junction between Zn0.0625Mg0.9375S0.4375Se0.5625 and In0.8125Al0.1875As0.125P0.875 on ZnS0.375Te0.625(110)
functional: HSE06 with spin–orbit coupling
remark: this method failed a lab check: barrier for electrons
E_c(In0.8125Al0.1875As0.125P0.875) - E_c(Zn0.0625Mg0.9375S0.4375Se0.5625): -0.422 eV

CaB2O4 (101) covered by c-BN (110)
functional: r²SCAN+rVV10
work per unit area to separate the interface into two free surfaces: 1.18 J m⁻²
minimum distance across the interface d_min: 1.49 angstrom
interface dipole Δ: 0.78 eV

junction between InP and InAs1−xPx (x = 0.1875) on InAs0.8125P0.1875(001)
functional: HSE06 with spin–orbit coupling
E_c(InAs0.8125P0.1875) - E_c(InP): -0.380 eV
E_v(InP) - E_v(InAs0.8125P0.1875): -0.216 eV
theoretical band gap of InP: 1.080 eV
theoretical band gap of InAs0.8125P0.1875: 0.484 eV

WSi2 (110) covered by CaF2 (111)
functional: r²SCAN+rVV10
remark: this method missed its lab check
total (electronic + ionic) dielectric constant of the film's bulk phase along the interface normal: 7.05
bulk-crystal electronic permittivity of the film material in the film's out-of-plane direction: 2.20

c-BN (110) covered by ZnPdF6 (01-12)
functional: r²SCAN+rVV10 with HSE06 band edges
E_v(ZnPdF6) - E_v(BN): -2.01 eV
E_c(ZnPdF6) - E_c(BN): -3.90 eV

TcP3 (100) covered by CaSb2O6 (11-20)
functional: r²SCAN+rVV10 with HSE06 band edges
E_v(CaSb2O6) - E_v(TcP3): -3.38 eV
E_c(CaSb2O6) - E_c(TcP3): 0.47 eV

F-43m AlAs(110) on R-3m BaGeF6(11-20)
functional: r²SCAN+rVV10 with HSE06 band edges
E_v(AlAs) - E_v(BaGeF6): 6.01 eV
E_c(AlAs) - E_c(BaGeF6): -0.57 eV

junction between InP and MgS1−xSex (x = 0.8125) on InP(110)
functional: HSE06 with spin–orbit coupling
E_v(InP) - E_v(MgS0.1875Se0.8125): 1.455 eV
theoretical band gap of InP: 1.384 eV
theoretical band gap of MgS0.1875Se0.8125: 3.602 eV

crystalline Mo3WC4 deposited on a-HfO2, interfacial oxygen 7 nm⁻²
functional: DFT (r2SCAN)
remark: a learned potential made the glass; this method failed its lab check
Φ_m,eff: 4.671 eV

Ru7B3 (0001) covered by ThN (111)
functional: r²SCAN+rVV10
work per unit area to separate the interface into two free surfaces: 4.81 J m⁻²
minimum distance across the interface d_min: 2.81 angstrom
ΔΦ (ThN relative to Ru7B3): -0.98 eV

junction between Zn0.625Mg0.375Se0.4375Te0.5625 and ZnxMg1−xTe (x = 0.8125) on GaSb(001)
functional: HSE06 with spin–orbit coupling
E_c(Zn0.8125Mg0.1875Te) - E_c(Zn0.625Mg0.375Se0.4375Te0.5625): 0.333 eV
E_v(Zn0.625Mg0.375Se0.4375Te0.5625) - E_v(Zn0.8125Mg0.1875Te): -0.388 eV
theoretical band gap of Zn0.625Mg0.375Se0.4375Te0.5625: 2.133 eV
theoretical band gap of Zn0.8125Mg0.1875Te: 2.077 eV

R-3m Bi4Se3(0001) on Pnma SrCO3(100)
functional: r²SCAN+rVV10 with HSE06 band edges
remark: this method failed a lab check: a barrier's change between two metals on one substrate
Schottky barrier Φ_n: 3.39 eV
Schottky barrier Φ_p: 3.01 eV

junction between PbZrxHf1−xO3 (x = 0.25) and YScO3 on Sr0.5Pb0.5Hf0.5Ti0.5O3(001)
functional: a dielectric-dependent hybrid with spin–orbit coupling
remark: this method failed a lab check: barrier for electrons
E_c(YScO3) - E_c(PbZr0.25Hf0.75O3): 2.887 eV

Al (100) covered by Sc5Ge3 (10-10)
functional: r²SCAN+rVV10
work per unit area to separate the interface into two free surfaces: 2.47 J m⁻²
minimum distance across the interface d_min: 2.56 angstrom
ΔΦ (Sc5Ge3 relative to Al): -1.13 eV

In (101)/wurtzite-type ZnO (10−10) interface
functional: r²SCAN+rVV10
remark: this method failed a lab check: a work of adhesion's change between two substrates
reversible work per unit area to separate the interface into two free surfaces: 1.05 J m⁻²
W_adh (upper limit 2 × metal surface energy): 1.03 J m⁻²
wetting angle: 0 °

cubic CdS (110) covered by CdSnP2 (110)
functional: r²SCAN+rVV10
remark: not checked against measurements
E_v(CdSnP2) - E_v(CdS): 0.92 eV
E_c(CdSnP2) - E_c(CdS): 0.24 eV

SnO2 (101) covered by Ta2C (01-11)
functional: r²SCAN+rVV10
remark: this method failed a lab check: work of separation
work per unit area to separate the interface into two free surfaces: 4.07 J m⁻²

Ti(0001) on NiSi(011) (MnP structure)
functional: r²SCAN+rVV10
remark: this method failed its lab check
reversible work per unit area to separate the interface into two free surfaces: 4.37 J m⁻²
W_adh (upper limit 2 × metal surface energy): 4.37 J m⁻²
wetting angle: 35 °

NiSb on a SiGe (100) substrate
functional: r²SCAN with HSE06 band edges
remark: this method failed its lab check
Schottky barrier Φ_n: 0.81 eV
Schottky barrier Φ_p: 0.23 eV

largely disordered Al3Ir on amorphous ZrO2 with 2 O/nm² between them
functional: DFT (r2SCAN)
remark: a learned potential made the glass
metal work function after separation from the dielectric: 4.225 eV
unrelaxed W_sep: 3.144 J m⁻²

P21/c Ag2SiS3(10-1) on P63/mmc Al5C3N(0001)
functional: r²SCAN+rVV10
work per unit area to separate the interface into two free surfaces: 0.41 J m⁻²
minimum distance across the interface d_min: 2.31 angstrom
interface dipole Δ: 0.24 eV

Sr (001)/Mn5Si3-type Ti5Si3 (10−10) interface
functional: r²SCAN+rVV10
reversible work per unit area to separate the interface into two free surfaces: 1.73 J m⁻²
W_adh (upper limit 2 × metal surface energy): 0.84 J m⁻²
wetting angle: 0 °
interlayer distance at the interface: 2.20 angstrom

BaSiF6 (10-10) covered by monoclinic HfZrO4 (001) [ferroelectric hafnia (100)]
functional: r²SCAN+rVV10
work per unit area to separate the interface into two free surfaces: 0.55 J m⁻²
minimum distance across the interface d_min: 2.37 angstrom
interface dipole Δ: 0.86 eV

Fm-3m Co(110) on Pnma SrV2O6(001)
functional: r²SCAN+rVV10
remark: this method failed a lab check: work of separation
work per unit area to separate the interface into two free surfaces: 1.30 J m⁻²

Al (111) covered by Mg(OH)2 (0001)
functional: r²SCAN+rVV10
remark: this method missed its lab check
total (electronic + ionic) dielectric constant of the film's bulk phase along the interface normal: 4.10
bulk-crystal electronic permittivity of the film material in the film's out-of-plane direction: 2.56

AlGaAs2 (112) [zincblende (110)] covered by CuInSe2 (110), coincidence cell 2
functional: r²SCAN+rVV10
reversible work per unit area to separate the interface into two free surfaces: 1.44 J m⁻²
closest atomic contact across the interface: 2.33 angstrom
interface dipole Δ: 0.03 eV

ScPt on a β-Ga2O3 (001) substrate
functional: DFT (r2SCAN)
areal energy density of the interface: -2.57 J m⁻²

Lu2SiO5 (20-1) covered by CaCN2 (01-12)
functional: r²SCAN+rVV10 with HSE06 band edges
E_v(CaCN2) - E_v(Lu2SiO5): 1.44 eV
E_c(CaCN2) - E_c(Lu2SiO5): -0.22 eV

GaSb (110) covered by CuGaTe2 (110)
functional: hybrid DFT (HSE06)
E_v(CuGaTe2) - E_v(GaSb): -0.31 eV

junction between AlxGa1−xP (x = 0.125) and AlxGa1−xAs (x = 0.25) on AlP(001)
functional: HSE06 with spin–orbit coupling
E_c(Al0.25Ga0.75As) - E_c(Al0.125Ga0.875P): 0.037 eV
E_v(Al0.125Ga0.875P) - E_v(Al0.25Ga0.75As): -0.604 eV
theoretical band gap of Al0.125Ga0.875P: 2.181 eV
theoretical band gap of Al0.25Ga0.75As: 1.614 eV

V (110)/matlockite-type LaOCl (001) interface
functional: r²SCAN+rVV10
interlayer distance at the interface: 1.95 angstrom

Ag (001)/ThH2-type Pt2Si (100) interface
functional: r²SCAN+rVV10
reversible work per unit area to separate the interface into two free surfaces: 2.46 J m⁻²
W_adh (upper limit 2 × metal surface energy): 2.46 J m⁻²
wetting angle: 26 °
interlayer distance at the interface: 2.16 angstrom